YZrP (No. 139) / r2SCAN meta-GGA / avg. Bader charge (Y): 1.49 e / avg. Bader charge (Zr): 0.63 e / avg. Bader charge (P): -2.12 e
Ca2FeTaO6 (P21/c) / r2SCAN+U / energy separation to the next valence band of the same spin: 0.00 eV
Tm2CrS4 (Pca21) / r2SCAN meta-GGA / volume: 20.5 Å³/atom
K3Pm2DyTe6 (No. 12) / r2SCAN+rVV10 / n-type DOS effective mass: 1.3 m_0 / conduction band effective density of states N_c at room temperature: 3.8e+19 cm^-3 / gap to the next-higher conduction band: 0.23 eV / m_h: 0.53 m_0 / hole density-of-states effective mass: 1.0 m_0 / valence-band effective DOS at room temperature: 2.5e+19 cm^-3
Ni3Pt (No. 59) / r2SCAN meta-GGA / stiffness coefficient c44: 84.8 GPa / stiffness coefficient c55: 43.4 GPa / stiffness coefficient c66: 66.2 GPa
C5H6O4S3 (No. 15) / r2SCAN+rVV10 shifted to the HSE06 gap / refractive index n for 589 nm light polarised at 31° to the c axis: 1.76 / refractive index for 589 nm light polarised at an angle of 28° to the a-axis: 2.00 / refractive index along the b axis at 589 nm: 2.13
Fe2NiRh (No. 47) / r2SCAN meta-GGA / volume: 12.4 Å³/atom
Sc5Se6 (C2/m) / r2SCAN meta-GGA / stiffness coefficient c46: 16.8 GPa
Rb2CoRh2S4 (No. 69) / r2SCAN meta-GGA / n-type DOS effective mass: 4.8 m_0 / conduction band effective density of states N_c at room temperature: 2.6e+20 cm^-3 / energy distance to the next-lowest conduction band with the same spin orientation: 0.22 eV / energy separation to the opposite-spin conduction band minimum: 0.36 eV / m_h: 1.7 m_0 / hole density-of-states effective mass: 1.4 m_0
MnIr3Ga2 (Cmmm) / r2SCAN meta-GGA / worst-axis ρ_0λ: 45.3 ×10⁻¹⁶ Ω m²
La2ScGa2 (C2/m) / r2SCAN meta-GGA / electron occupation of the 5d subshell per lanthanum atom: 2.1 / DOS-weighted average of E − E_F over occupied La 5d states: -1.22 eV / electron occupation of the 4f subshell per lanthanum atom: 0.1 / DOS-weighted average of E − E_F over occupied La 4f states: -0.78 eV / electron occupation of the 3d subshell per scandium atom: 1.6 / DOS-weighted average of E − E_F over occupied Sc 3d states: -1.02 eV
Ag2InAl (C2/m) / r2SCAN meta-GGA / volume: 18.7 Å³/atom
LaAgW2O8 (No. 2) / r2SCAN meta-GGA / energy separation between the two highest valence bands: 1.23 eV
Rb3BiNp2Te6 (No. 12) / r2SCAN+rVV10 / theoretical minimum direct band gap: 1.56 eV / theoretical fundamental gap including spin–orbit effects: 0.85 eV
BiFeTaO6 (No. 102) / HSE06 hybrid DFT / theoretical E_gap: 0.57 eV
CaCrPa2O8 (No. 65) / r2SCAN meta-GGA / energy separation to the next valence band of the same spin: 0.00 eV